Computed values

Crystal  Space group  System  Method  Remark  Result
In(C₃H₅O₃)(H₂O)₄²⁺ (aq)  -  octahedral, singlet, ligand bound by 1 alcohol OH and 1 carboxyl O, protonated at coordinated alcohol O; ligand, in any protonation state: L-lactate  ωB97M-V/SMD//B3LYP-D4 with 12 explicit outer waters  -  total IAO charge on the outer water molecules 0.77 e
amorphous Ta2O5 with 4.7 OH per nm²  -  reaction C5H13O2Si* + H2O → C5H14O3Si + H* at a full inhibitor layer of trimethoxy(propyl)silane (bound by Si(nPr)(OMe)3 + H* → SiC5H13O2* + CH4O; 1.6 per nm²), 1.27 nm² cell, gas at 10 Pa  transition-state theory on rev-vdW-DF2//r2SCAN+rVV10  r2SCAN+rVV10 missed its lab check on layers' densities and losses; one patch of a glass that a learned potential made; other bonds change too; the slab has a lower form; with estimated vibrations  log k (base 10, k in s⁻¹) for the surface reaction from the adsorbed state at 250 °C -10.8
GaEt3 adsorbed on Ru(0001), with a quarter layer of O in hcp hollows (2×2)  -  coverage 0.99 per nm², intact  r2SCAN+rVV10  at best metastable, as a reacted form is lower in r2SCAN+rVV10  net atoms-in-molecules (Bader) charge on the adsorbate 0.12 e; ΔΦ_ads -0.76 eV
Ta2N  P-31m  Ru migration by the vacancy mechanism, on Ta's site, paired with a vacancy of Ta  r²SCAN  not checked against measurements  solute–vacancy binding energy (positive = attractive) 0.61 eV
Mo(C6H6)2 adsorbed on β-Si3N4(0001) with 6.0 F and 6.0 NH per nm²  -  coverage 0.67 per nm², intact  r2SCAN+rVV10  -  slab deformation energy 0.01 eV; adsorbate preparation energy 0.01 eV; adsorbate-slab interaction energy, excluding deformation energies -0.57 eV; dispersion component of the adsorption energy from the nonlocal correlation functional -0.45 eV
transformation of HCl plus GaCl₂(SbH₂)(H₂O) into GaCl₃(H₂O) plus SbH₃ under aqueous conditions  -  undissociated molecules at 1 mol/L in pure water, no explicit solvent  r2SCAN-D4/SMD//B3LYP-D4  checked against only a few measurements  reaction Gibbs energy ΔrG at 25 °C -49.1 kJ mol⁻¹
Al₂O₃/Si(001)  -  Al atom (bonded to 5 O at 1.76 to 1.97 Å; 1.9 Å from the defect's centre; 2.1 Å into the amorphous Al2O3 from the interface) at an O vacancy (charge 0; 0.2 Å into the amorphous Al2O3 from the interface) in a stack  HSE06  one small model of the interface; includes a wider rearrangement of the stack  ground-state IAO charge of Al 1.30 e
pristine C54 TiSi₂(001)  -  surface Ti atom (bonded to 6 Si, and to O of the adsorbate; 0.2 Å below the adsorbate-free surface's top heavy atom) beside reacted O2 (split into 2 × O (on Si and Ti)), coverage 0.64 per nm²  PBEsol ΔSCF on r2SCAN+rVV10 geometries  its lab check passed, but had no case like this; the thin slab distorts; the surface is metastable, as it has a lower form; other products may be lower  Ti 2p3/2 relative binding energy (substrate line set to zero) 0.21 eV
aqueous cleavage of the Si-C bond of Si(OH)3-CH2NH2 (a cluster model of a low-k film, as made or after a plasma) by F⁻  -  3 further explicit waters, etchant at 1 mol/L, associative path  LC-ωPBE-D3(BJ)/SMD//B3LYP-D4  this method missed its lab check; the change with temperature is unreliable  log10 of the per-bond transition state theory rate in s⁻¹ at 80 °C in 1 M etchant -7.5
gas-phase ion-pair formation e⁻ + WOF4(NHMe2) → WF4(NHMe2)⁺ + O⁻ + e⁻  -  -  ωB97M-V//ωB97X-D3(BJ)  not checked against measurements  0 K thermochemical limit for the reaction 12.76 eV
S at the coincidence interface of Cu(111) with Ta-terminated WC-type TaN(0001)  -  one solute atom per 0.66 nm², matched at 4:3 surface cells, rotated by 30°, TaN strained by -0.6% and -0.6%  PBEsol  the same calculation in r2SCAN missed its lab check; an idealized interface, with no sites tried inside the TaN; the conductor would break within itself first  Rice-Wang change in cleavage work per impurity atom (negative when embrittling), impurity left on the Cu side of the cleaved interface -1.07 eV
OH-terminated amorphous SiO₂ (4.1 OH nm⁻²)  -  reaction O-H* + Ru(chd)(CO)3 → O-Ru(CO)3(chd·H)* (Ru(chd)(CO)3 = tricarbonyl(1,3-cyclohexadiene)ruthenium) at a full inhibitor layer of acetic acid (bound by AcOH + OH* → C2H3O2* + H2O; 3.4 per nm²), less one molecule per cell,, 1.45 nm² cell  r2SCAN+rVV10  not checked against measurements; one patch of a glass that a learned potential made; the slab has a lower form  reaction energy from the separated reactants to the adsorbed products -0.04 eV